Zr6C2N in P42/mnm / r2SCAN / magnetic moment 0.00 μB per atom
F48RhRu8Sr7 in P1 / r2SCANh (remark: the magnetic order is undecided) / magnetic moment 0.11 μB per atom
As3Rh4Si in Pm / r2SCAN / magnetic moment 0.00 μB per atom
CdNi6Sb in Fm-3m / r2SCAN / magnetic moment 0.17 μB per atom
Cu8Ge3 in C2/m / PBEsol / magnetic moment 0.00 μB per atom
K2Sb2Se6Sn in P-3 / r2SCAN+rVV10 / magnetic moment 0.00 μB per atom
MgPdSr in Pnma / r2SCAN / magnetic moment 0.00 μB per atom
BF5Zn in C2/c / r2SCAN+rVV10 / magnetic moment 0.00 μB per atom
CrK2O4Rb in Fmm2 / r2SCAN+U (remark: the magnetic order is undecided) / magnetic moment 0.00 μB per atom
Ge3Mn5 in P63/mcm / r2SCAN / magnetic moment 1.92 μB per atom [measured: saturation moment per atom = 1.56 μB (D8_8, 0 K)]
zinc-blende ZnSe in F-43m / r2SCAN+rVV10 / magnetic moment 0.00 μB per atom
Ca2SiSe4 in Pnma / r2SCANh / magnetic moment 0.00 μB per atom
HgMg2Se3 in Cmc21 / r2SCAN / magnetic moment 0.00 μB per atom
AlFO4S in P-1 / r2SCAN+rVV10 / magnetic moment 0.00 μB per atom
CdPd3 in I4/mmm / r2SCAN / magnetic moment 0.00 μB per atom
LaO10Sr3V3 in P4/mmm / r2SCAN (remark: the magnetic order is undecided) / magnetic moment 0.01 μB per atom
beta-tin monosulfide in Cmcm / HSE06+D3 / magnetic moment 0.00 μB per atom
Ag23LiO32P8 in I-4 / r2SCANh / magnetic moment 0.00 μB per atom
Co3ScTi2 in P4/mmm / r2SCAN+rVV10 / magnetic moment 0.34 μB per atom
Ca12Bi7InGe12O48 in R-3 / r2SCANh / magnetic moment 0.00 μB per atom
CaCu3Pd2 in P6/mmm / r2SCAN / magnetic moment 0.00 μB per atom
CInZr3 in Pm-3m / r2SCAN / magnetic moment 0.00 μB per atom
Mn3N in P6322 / r2SCAN / magnetic moment 0.00 μB per atom
rubidium pyroselenite in P1 / r2SCAN+rVV10 / magnetic moment 0.00 μB per atom
CaGa2I6 in P42/m / r2SCAN+rVV10 / magnetic moment 0.00 μB per atom
HgZnPb2Sb4 in I-4 / r2SCAN+rVV10 / magnetic moment 0.00 μB per atom
In24S48Sc7Y in R3 / r2SCANh / magnetic moment 0.00 μB per atom
Pb2HgO2I2 in C2/m / r2SCAN+rVV10 / magnetic moment 0.00 μB per atom
Li4Ni3O16Sn5 in P1 / HSE06 / magnetic moment 0.00 μB per atom
Bi2La4Te in P4/mmm / r2SCAN+rVV10 (remark: the magnetic order is undecided) / magnetic moment 0.08 μB per atom
MgZnSi2Sb4 in I-4 / r2SCAN / magnetic moment 0.00 μB per atom
GeHg2S4 in I-42m / HSE06 / magnetic moment 0.00 μB per atom